Computed values

We ran r2SCAN+U on Ni₁₁Fe₂O₁₄ (space group P1̄) and found that its largest atom-resolved magnetic moment is 3.95 μB, its magnetization is 0.36 T and its min(E_non-FM) − EFM is -106 meV per magnetic atom.
We ran DFT-LDA on AuScHf₂N₂ (space group P6₃/mmc) and found that its cell volume per atom is 13.7 Å³/atom.
When K₂PbHgS₄ (space group I4̄2m) is calculated with r2SCAN+rVV10, the cell volume per atom is 25.5 Å³/atom.
We ran HSE06 hybrid DFT on KCu₂PS₄ (space group P3₂21) and found that its formation enthalpy is -0.62 eV per atom.
When YAsS (space group Cmce) is calculated with r2SCAN meta-GGA, the magnetization M is 0.00 μ_B/atom.
When Ti₃Au₂B₄ (space group P3̄m1) is calculated with r2SCAN meta-GGA, the minimum plasma frequency over all directions is 2.46 eV, the intraband plasma frequency maximised over crystal directions is 2.96 eV, the a-axis plasma frequency is 2.96 eV, the ħω_p,b is 2.96 eV, the ħω_p,c is 2.46 eV and the square root of the Fermi-surface average of v_F² is 3.19 10⁵ m/s.
When Hf₆Pd₁₆Al₇ (space group Fm3̄m) is calculated with DFT-LDA, the bulk elastic modulus is 188 GPa.
We ran r2SCAN meta-GGA on Cd₂HfSiO₆ (space group P2₁/c) and found that its shear modulus μ is 111 GPa and its Young's modulus E is 287 GPa.
When Sr₃PdO₄ (space group P2/m) is calculated with r2SCAN meta-GGA, the magnetization M is 0.00 μ_B/atom.
When AgMo₂O₇ (space group P4̄2₁m) is calculated with r2SCAN+U, the mass density is 3.63 g/cc and the energy relative to competing phases is 87 meV/atom.
We ran r2SCAN+rVV10 on the (331) surface of Heusler Ru2HfSn (space group Fm-3m) and found that its WF is 4.24 eV.
We ran HSE06 hybrid DFT on GdGe26Si26P (space group R3m) and found that its calculated Eg is 0.79 eV.